Computed values

Q: What does B3LYP-D4/C-PCM with 12 explicit outer waters give for aqueous [Mo(C6H4O2)(H2O)4]⁺ (octahedral, quartet, ligand bound by 2 phenolic O; ligand, in any protonation state: catecholate)?
A: The mean interatomic distance from Mo to the ligand's phenolic O is 2.079 Å, the average Mo–OH₂ bond length is 2.163 Å, the number of hydrogen bonds donated to outer-sphere water molecules is 8 and the nHB accepted from outer-shell waters is 5.